Computed values

| compound | symmetry | system | functional | remark | result |
|---|---|---|---|---|---|
| Ni2Ge | P6_3/mmc, #194 | with the lattice vectors of Ni2Si | PW91 | - | density of states within about 0.2 eV of the Fermi level 0.576 states/eV per atom; largest spin moment on one atom 0.000 μB |
| CuSn2ZnO4 | P4mm, #99 | - | DFT-LDA | - | density of states within about 0.2 eV of the Fermi level 0.250 states/eV per atom |
| HgAlO2 | R-3m, #166 | - | r2SCAN meta-GGA | - | density of states within about 0.2 eV of the Fermi level 0.360 states/eV per atom; mean Fermi velocity 3.714 10⁵ m/s |
| CoCuGaSb | Pmc21 | -1% biaxial strain in the (001) plane | PW91 | - | density of states within about 0.2 eV of the Fermi level 0.339 states/eV per atom |
| Lu6AuCd | Pm-3 | - | GGA-PBEsol | - | density of states within about 0.2 eV of the Fermi level 1.290 states/eV per atom |
| Hf2N | P4_2/mnm, #136 | +1.5% isotropic strain within the (001) plane | GGA-PBE | - | density of states within about 0.2 eV of the Fermi level 0.410 states/eV per atom |
| TaSe2 | - | isolated sheet, biaxially strained in plane by +1% | GGA-PBE | - | density of states within about 0.2 eV of the Fermi level 0.856 states/eV per atom; energy relative to the unstrained cell 2.724 meV/atom; mean in-plane stress, positive in tension 1.217 N/m |
| VMoSe4 | - | isolated sheet, with the lattice vectors of WMoSe4 | GGA-PBE | - | density of states within about 0.2 eV of the Fermi level 0.490 states/eV per atom; spin polarisation near the Fermi level -21.83 %; largest spin moment on one atom 0.616 μB |
| C54 TiSi2 | - | uniaxial [100] strain of -0.75% | optB88-vdW | - | density of states within about 0.2 eV of the Fermi level 0.380 states/eV per atom; energy relative to the unstrained cell 0.667 meV/atom; uniaxial stress, positive in tension -1.920 GPa |
| In2Sb2SeTe5 | Cm, #8 | - | DFT-LDA | doubtful | density of states within about 0.2 eV of the Fermi level 0.181 states/eV per atom |
| Y3TiO6 | P-62m, #189 | -1% isotropic strain within the (0001) plane | GGA-PBEsol | - | density of states within about 0.2 eV of the Fermi level 0.479 states/eV per atom; spin polarisation near the Fermi level 71.26 %; largest spin moment on one atom 0.516 μB; energy relative to the unstrained cell 2.114 meV/atom; mean in-plane stress, positive in tension -1.798 GPa |
| Sr2ZrRuO6 | I4/m, #87 | - | GGA-PBE | - | density of states within about 0.2 eV of the Fermi level 0.255 states/eV per atom; spin polarisation near the Fermi level -97.09 %; largest spin moment on one atom 1.333 μB |
| TiS2 | P4_2/nmc, #137 | - | DFT-LDA | - | density of states within about 0.2 eV of the Fermi level 0.118 states/eV per atom |
| R8 Sn | - | - | GGA-PBE | - | density of states within about 0.2 eV of the Fermi level 0.204 states/eV per atom |
| PdReS2Se2 | P3m1, #156 | - | RPBE | - | density of states within about 0.2 eV of the Fermi level 0.537 states/eV per atom; spin polarisation near the Fermi level 76.20 %; largest spin moment on one atom 0.733 μB |
| PtAg3 | Cmmm, #65 | - | DFT-LDA | - | density of states within about 0.2 eV of the Fermi level 0.316 states/eV per atom; mean Fermi velocity 8.059 10⁵ m/s |
| TiNiGe2 | Pmn2_1, #31 | -1.5% isotropic strain within the (001) plane | SCAN | - | density of states within about 0.2 eV of the Fermi level 0.448 states/eV per atom |
| PbSb | P4/mmm | - | r2SCAN+rVV10 | - | density of states within about 0.2 eV of the Fermi level 0.592 states/eV per atom |
| MoFeSn | P63/mmc | -1% biaxial strain in the (0001) plane | SCAN | - | density of states within about 0.2 eV of the Fermi level 0.490 states/eV per atom; largest spin moment on one atom 2.618 μB |
| Ir2Cu3Al3 | P-6m2 | at 6 GPa | r2SCAN meta-GGA | - | density of states within about 0.2 eV of the Fermi level 0.377 states/eV per atom |
| Ti5C2N3 | R-3m, #166 | -1% isotropic strain within the (0001) plane | GGA-PBEsol | - | density of states within about 0.2 eV of the Fermi level 0.316 states/eV per atom; energy relative to the unstrained cell 3.786 meV/atom; mean in-plane stress, positive in tension -6.292 GPa |
| Cd2In | I4/mmm, #139 | - | GGA-PBE | - | density of states within about 0.2 eV of the Fermi level 0.356 states/eV per atom; mean Fermi velocity 12.07 10⁵ m/s |
| MoReS4 | P-6m2, #187 | - | GGA-PBEsol | - | density of states within about 0.2 eV of the Fermi level 0.560 states/eV per atom |
| LiIn | R-3m | - | rSCAN | - | density of states within about 0.2 eV of the Fermi level 0.450 states/eV per atom |